the gas-phase abstraction W((CH3)3CN)2(N(CH3)2)2 + H → W((CH3)3CN)2(CH3NCH2)(N(CH3)2) + H2 / PW6B95-D3(BJ)//ωB97X-D3(BJ) (remark: the same calculation in ωB97M-V missed its lab check on activation energies) / activation enthalpy at 298 K relative to the separated reactants on the doublet surface: 1.7 kJ/mol
Si(111), with one H on each top Si atom, after 5.2 exchanges per nm² of H for Br, one impact of a neutral 25 eV Ar atom, incident along the normal, on a line that passes 0.73 Å from Br 2.2 Å above the top and 0.72 Å from Si at the top, slab at 0 K, depths below the host's highest atom, negative above it / r2SCAN molecular dynamics (remark: one trajectory, not a mean) / kinetic energy of the substrate at t = 39.4 fs: 12.74 eV / kinetic energy of the substrate at t = 49.8 fs: 13.07 eV / kinetic energy of the substrate at t = 62.9 fs: 13.22 eV / kinetic energy of the substrate at t = 76.1 fs: 11.11 eV / kinetic energy of the substrate at t = 87.1 fs: 9.11 eV / kinetic energy of the substrate at t = 98.1 fs: 7.53 eV
reaction H2* → 2 H* on Al/Sc-terminated Al3Sc(111) precovered with 4.3 N(CH3)2 per nm², A = 1.16 nm² / rev-vdW-DF2 / d(H–H) at the saddle point for the bond being cleaved: 1.10 Å / imaginary frequency of the transition state (magnitude, rigid slab): 1034 cm^-1 / net Bader charge of the adsorbate at the transition state: -0.77 e / ΔZPE‡ (forward): -0.11 eV
CuAu-I ordered In0.5Ga0.5As, (C_As + H_i) complex, In and Ga in alternate (001) planes (the real alloy is mostly random), charge 0, Cs symmetry, local vibrational mode: the 2nd highest of 6, a bend or wag of H across its bond to C / RPBE at r2SCAN's lattice (remark: the structure may be metastable in r2SCAN) / vibrational wavenumber in the harmonic approximation using a cell with 64 sites and a single k point: 812 cm^-1
amorphous InGaZnO4 (cooled at 270 K/ps), O atom (of a hydroxyl; neighbours Zn at 2.05 Å (which has 4 O), In at 2.22 Å (5 O), In at 2.25 Å (6 O); H at 0.966 Å; 0.97 Å from the defect) at interstitial H (charge +1; as a hydroxyl; nearest metals Zn at 2.5 Å, In at 2.8 Å, In at 2.8 Å, Ga at 3.0 Å and In at 3.1 Å), 1 eV broadening, energy scale calibrated to ZnO's measured peak / r2SCAN with half a core hole (remark: such values missed their lab check; a learned potential made the glass) / O K-edge onset energy (σ = 0.25 Mb): 533.75 eV / centroid energy of the O K-edge absorption spectrum between 528 and 548 eV: 540.07 eV / photon energy of the 1st of 2 absorption maxima at the oxygen K edge: 537.2 eV / O K-edge XAS peak position (peak 2 of 2): 540.4 eV
gas-phase ion-pair formation e⁻ + PH2(hmds) → PH2⁻ + hmds⁺ (rearranged) + e⁻, hmds: bis(trimethylsilyl)amido / B2GP-PLYP-D3(BJ)//ωB97X-D3(BJ) (remark: not checked against measurements) / E_th (thermochemical, 0 K): 7.84 eV
aqueous hydrolysis of the silicon–nitrogen bond by H2O in silicon nitride modeled as the Si(NH2)3-NH2 cluster, neat H₂O, associative path, 4 added explicit H₂O / r2SCAN-D4/SMD//B3LYP-D4 (remark: this method missed its lab check) / ΔG of the reactant complex vs. separated reactants (25 °C): 2.9 kJ/mol / Gibbs energy of activation Δ‡G for TS1 measured from the isolated reactants (formation of the Si-O bond, 25 °C): 62.2 kJ/mol / relative Gibbs energy of intermediate 1 (adduct, 25 °C, separated reactants = 0): -18.2 kJ/mol / free energy of intermediate 2 (an adduct) with respect to the isolated reactants at 25 °C: -14.9 kJ/mol / ΔG_TS2 relative to the free reactants (Si-N breaking, T = 25 °C): -13.7 kJ/mol / Gibbs free energy of the product complex relative to the separated reactants at 25 °C: -87.7 kJ/mol
alpha-Al2O3 (R-3c), point defect In_Al, minimum-energy configuration at every charge state / HSE06 (remark: not checked against measurements) / relaxation volume in charge state 0: 10.2 Å³ / strain derivative of the formation energy in charge state 0 under tensile biaxial strain in the (001) plane: -288 meV/% / ∂E_form/∂ε for [100] uniaxial loading with free lateral relaxation, tensile strain positive, charge 0: -101 meV/%
4H-SiC, (Ga_Si + O_i) complex, minimum-energy configuration at every charge state / DD-r2SCAN (remark: not checked against measurements) / relaxation volume ΔV_rel of the +1 charge state, Fermi energy at the valence band edge: 13.9 Å³ / charge-state +1 relaxation volume, Fermi level pinned to the conduction band edge: 14.4 Å³ / dE_f/dε_∥ ((001) biaxial strain, tension positive, charge state +1, E_F = E_VBM): -325 meV/% / minimum ∂E_form/∂ε over orientations, uniaxial tension along [100] with lateral relaxation, charge state +1, Fermi level at E_v: -145 meV/% / maximum strain derivative of the defect formation energy over orientations, uniaxial tension along [100], charge state +1, Fermi level at the VBM: -99 meV/%
CuAl2 (I4/mcm), C16 structure, in shear on (011) along [11-1], other stresses relaxed / RPBE (remark: not checked against measurements) / engineering shear strain γ_m corresponding to the stress maximum: 22.9 %
H diffusion along the (10-13)[1-210] symmetric tilt grain boundary in hcp Ru / r²SCAN (remark: this method missed its lab check) / energy of the segregated solute minus that at its most stable site in bulk Ru: -0.24 eV
vacuum-separated Hf0.5Zr0.5O2 (001) slab containing 6 cation planes and constructed from the non-centrosymmetric orthorhombic structure (space group Pca2_1), polar axis ∥ c, Hf–Zr alternating planes, 1×2 cell, 2(OH⁻ on +P face + H⁺ on −P face), 1 Be on Hf and 1 V_O per 53 Å² cell, dopants at the −P surface, in its outermost cation layer / r2SCAN+rVV10 (remark: not checked against measurements; includes a lasting rearrangement of the host) / solution energy per Be, taking up wurtzite BeO and giving off monoclinic HfO2: 0.169 eV per Be
zinc-blende AlAs (F-43m), O on As's site next to O on As's site, charge +2, C2v symmetry, local vibrational mode: the 5th highest of 10 found about its light atoms / r²SCAN (remark: further local modes may be missing; may lie within the host's longitudinal optical band) / harmonic wavenumber: 418 cm^-1 / harmonic frequency with ¹⁸O replacing ¹⁶O at both O sites of the defect: 416 cm^-1
LuAl2 (Fd-3m), (N_i + V_Lu) complex / RPBE (remark: not checked against measurements) / formation energy above that of the most favorable N site, at the Al-rich extreme where the formation energy of a native defect falls to zero: 0.77 eV / formation energy above that of the most favorable N site, at the Lu-rich extreme where the formation energy of a native defect falls to zero: 2.75 eV / formation energy above that of the most favorable N site, for chemical potentials at the middle of their allowed range: 1.76 eV
short-circuited TiN(111)/Hf0.5Zr0.5O2(001)/TiN(111) capacitor with a polar Pca2_1 film and Ti-terminated electrodes, 8 cation planes thick, ordered alloy, rock-salt TiN strained to fit the film, abrupt single-domain model, polarization counted from cubic fluorite, with Al in place of the metal of the electrode's first plane at its top interface, at the top electrode / LDA on r2SCAN+rVV10 geometries (remark: the same calculation in r2SCAN+rVV10 missed its lab check; electrons in the film probably pin an interface's barrier; includes any change in the interface's bonding) / change in electron Schottky barrier height on polarization reversal (P away from minus toward the electrode): 0.39 eV
hexagonal La2O3, (F_O + V_O) complex, charge -3, spin 1, on the O site with 6 La at a mean 2.73 Å and the O site with 4 La at a mean 2.39 Å, about C1 symmetry, nucleus: O with 4 La at 2.36 to 2.45 Å, 5.97 Å from the atom with the most spin / DD-PBE0 on HSE06 geometries (remark: the ground state is unsure) / ¹⁷O isotropic hyperfine coupling constant: -3.79 MHz / ¹⁷O anisotropic hfi parameter (A∥ − a)/2: -0.40 MHz / site spin magnetisation (Voronoi-cell integration): 0.007 electrons